{"compound": "SiH₄ adsorbed on Si-terminated NbSi₂(101̄2) precovered with 5.2 I per nm²", "system": "1.53 nm² of surface per periodic cell", "method": "r2SCAN+rVV10//rev-vdW-DF2", "remark": "a rough estimate, and no saddle", "E_pen through the adlayer (relative to the gas phase) [eV]": 0.23}